DFT results

C in #227, B_C-Mg_C associate, charge +1, C3v symmetry / DFT (r2SCAN) / ⟨d(B–C)⟩ over 3 C neighbors of the defect B: 1.521 Å / net integrated spin magnetization: 2 μB